DFT results

ωB97M-V//r2SCAN+rVV10 run on glassy HfF4, reaction Hf* + F* + C2H6(g) → Hf(C2H5)* + HF(g) at a top Hf atom (originally bonded to 6 F), periodic surface cell, 1.39 nm² in area (remark: not checked against measurements; one site of one small amorphous model) finished: ΔE of ligand uptake = 2.31 eV
r2SCAN+rVV10 run on MeSO3H adsorbed on bare Ru(0001), intact molecule, surface coverage 0.99 nm^-2 (remark: at best metastable, as a reacted form is lower in r2SCAN+rVV10) finished: net atoms-in-molecules (Bader) charge on the adsorbate = -0.06 e, work function change upon adsorption = -1.61 eV
optB88-vdW//rev-vdW-DF2 run on fragmentation of adsorbed SiH4 into adsorbed SiH3 and one hydrogen adatom on the Si-terminated (112) face of tetragonal MoSi2 with silicon predeposited at an areal density of 16.9 atoms/nm², slab area 1.24 × 10⁻¹⁴ cm² per cell (remark: the same calculation in rev-vdW-DF2 missed its lab check on clean surfaces' barriers; the layer has a lower arrangement that the search missed; the surface itself rearranges; counts from the reactant's rearranged layer) finished: transition-state level on the energy profile, with the gas-phase reactant as zero = 0.06 eV
HSE06 on r2SCAN geometries run on amorphous In-Ga-Zn oxide (In:Ga:Zn = 3:1:2), O atom (bonded to 1 Ga and 2 Zn at 1.84 to 2.02 Å), defect-free, quenched sample 3 (remark: such values missed their lab check; a learned potential made the glass) finished: C_Q (e²qQ/h) of ¹⁷O = -4.57 MHz
LAK on r2SCAN geometries run on a-InGaZnO (In:Ga:Zn = 10:1:1), O atom (bonded to 3 In and 1 Zn; 3.08 Å from the defect) at an O vacancy (charge 0; the missing O was bonded to 3 In; nearest metals In at 1.3 Å, In at 1.9 Å, In at 2.5 Å, In at 3.6 Å and In at 3.6 Å) (remark: such values missed their lab check; a learned potential made the glass; includes a lasting rearrangement of the glass) finished: C_Q (e²qQ/h) of ¹⁷O = 2.20 MHz
r²SCAN run on a-InGaZnO (In:Ga:Zn = 2:1:3), O atom (bonded to 3 In; to 3 In and 1 Zn without the defect; 2.41 Å from the defect) at an O vacancy holding one H (charge -1; as H on metal; the missing O was bonded to 1 In, 2 Ga and 1 Zn; nearest metals Ga at 1.3 Å, In at 1.7 Å, Zn at 2.7 Å, Ga at 3.1 Å and Zn at 3.3 Å) (remark: such values missed their lab check; a learned potential made the glass; metals trap two of the electrons, and in HSE06 such forms are almost never as stable as charge +1; the sign means little, as η is near 1) finished: C_Q (e²qQ/h) of ¹⁷O = -3.99 MHz, η (EFG) = 0.99
r²SCAN run on layered hexagonal (held flat) Al0.75Sc0.25N with Ga on 25% of the cation sites, stress-free, one quasi-random Al24Sc12Ga12N48 cell finished: lattice constant a = 3.406 Å, lattice constant c = 4.363 Å
HSE run on baddeleyite-type HfO2, N at the O position (NO), O sublattice position coordinated by 3 Hf atoms, mean separation 2.08 Å, total spin magnetization 1 μB (charge state +6), 0 μB (charge state +5), metastable state of the +5 defect (remark: it has rearranged away from the named sites; an unsure charge correction; such energies were too low in their lab check) finished: E_em for electron capture at q = +6 (vertical, if radiative) = 3.44 eV